First-principles data

[r2SCAN+rVV10] TaCl5 adsorbate on the clean (110) face of rutile-structured TiO2, coverage 0.87 per nm², intact (remark: at best metastable, as a reacted form is lower in r2SCAN+rVV10): surface distortion energy = 0.07 eV, adsorbate strain energy (distortion/interaction analysis) = 0.06 eV, adsorbate-surface interaction energy relative to the deformed fragments = -1.01 eV, non-local van der Waals contribution to the adsorption energy = -0.48 eV, ΔZPE_ads = 0.02 eV, highest-frequency harmonic mode of the adsorbate = 425 cm^-1
[rev-vdW-DF2//r2SCAN+rVV10] FeF3(01-12) at its fivefold site, reaction FeBr* + 2 F* → Fe vacancy + FeF2Br(g) at a top Fe atom (originally bonded to 5 F), 1.33 nm² cell (remark: not checked against measurements; a state may be metastable): desorption energy of the etching product = 3.67 eV